At the r²SCAN+rVV10 level, AgAl2Co [Cmme, orthorhombic] shows a ΔEf of -0.17 eV/atom.
According to SCAN, MoSeTe3W [Pmn2_1, orthorhombic] (remark: doubtful: it includes the strain energy of another functional's geometry) has a ΔEf of -0.24 eV/atom.
At the HSE06+D3(BJ) level, a sheet of TiS5 [Cmcm] (1 layer) shows a ΔEf of -0.68 eV/atom.
According to HSE06, CrS8Sb3 [R-3m, rhombohedral] (remark: doubtful: it includes the strain energy of another functional's geometry) has a ΔEf of -0.29 eV/atom.
According to r²SCAN, Hf7Ta [Im-3m, cubic] has a ΔEf of 0.22 eV/atom.
At the r²SCAN+D3(BJ) level, an isolated sheet of BiCu [Pmma, orthorhombic] (1-layer slab) shows a ΔEf of 0.19 eV/atom.
At the r²SCAN+D3(BJ) level, Bi5AsSb2Se4Te8 [Pm] shows a ΔEf of -0.23 eV/atom.
At the LDA level, SrInP [Pnma] shows a ΔEf of -0.83 eV/atom.